* CaAgSbO4 [I-4]: r2SCAN formation energy -1.56 eV per atom
* Sr-Pt-Ag compound SrPt4Ag [No. 216]: WC (remark: doubtful: it includes the strain energy of another functional's geometry) formation energy -0.44 eV per atom
* Sc2InGa2N5 [C2/m]: PBEsol formation energy -0.80 eV per atom
* BaMgB2O5 [No. 5]: PBEsol+D3(BJ) (remark: doubtful: it includes the strain energy of another functional's geometry) formation energy -2.76 eV per atom
* BaPbC4N4S4 [No. 5]: PBEsol formation energy -0.17 eV per atom
* Sr-Ag-Mg compound Sr2AgMg [No. 38]: HSE06 (remark: doubtful: it relaxed to a cell whose proportions differ from the given one's by over 8%) formation energy -0.14 eV per atom
* Co3PtSi8 (cobalt platinum silicide) [No. 221]: PET-OMat-S (machine-learned potential) formation energy -0.45 eV per atom
* HfZrNi4B4 [Cmmm]: r2SCAN formation energy -0.67 eV per atom
* ZrNb2WS8 (zirconium niobium tungsten sulfide) [No. 156]: r2SCAN (remark: doubtful: it includes the strain energy of another functional's geometry) formation energy -1.19 eV per atom
* Ga7N2P5 [R3m]: HSE06 (remark: doubtful: it includes the strain energy of another functional's geometry) formation energy -0.31 eV per atom
* W3N (tungsten nitride) [No. 182]: MACE-MPA-0 (machine-learned potential) formation energy -0.03 eV per atom
* BeCu2SiSe4 [No. 121]: WC (remark: doubtful: it includes the strain energy of another functional's geometry) formation energy -0.39 eV per atom
* Ag3NbSeTe3 [No. 160]: PET-OMAD-S (machine-learned potential) formation energy -0.23 eV per atom
* SrTiF6 [Fm-3m]: SevenNet-0 (machine-learned potential) formation energy -3.63 eV per atom
* PdTeSe4 [No. 12]: r2SCAN+rVV10 formation energy -0.10 eV per atom
* Sr2IBr3 [No. 115]: HSE06 (remark: doubtful: it includes the strain energy of another functional's geometry) formation energy -2.24 eV per atom